First-principles data

Cu₂Lu₂PbS₆Sr (Amm2) | HSE06 hybrid DFT | computed Eg 2.6 eV
AuNi2Sn3 (P63/mmc) | HSE06 hybrid DFT | computed Eg 0.0 eV